Simulation summary

crystal & case & functional & remark & potential energy change at 20.04 fs [eV] & potential energy change at 44.04 fs [eV] & potential energy change at 74.04 fs [eV] & potential energy change at 116.04 fs [eV] & potential energy change at 167.04 fs [eV] & potential energy change at 224.04 fs [eV] \\
\hline
rearranged form of amorphous HfO2 with F, then modified (O replaced by 2 F: 2.5 per nm²) & recoil ejection of HfF4 from the surface, kick along the outward normal to the group HfF4 as a whole with ligands that it shared with its neighbours, which has 1 Hf-F, 1 Hf-O and 3 F-Hf bonds to the surface and whose Hf lies 1.86 Å below the highest atom, 1.19 nm² cell at 0 K, one trajectory after a recoil of 9.157 eV & r²SCAN molecular dynamics & may be off, as the trajectory didn't conserve energy well; a learned potential made the glass & 1.43 & 3.22 & 5.20 & 6.24 & 6.81 & 6.50 \\